C$_{4}$H$_{11}$NO$_{2}$S (Pmn2$_{1}$, #31)
functional: HISS
calculated bandgap energy: 8.56 eV

SnZnSe2 (P4/mmm)
functional: r2SCAN
calculated bandgap energy: 0.00 eV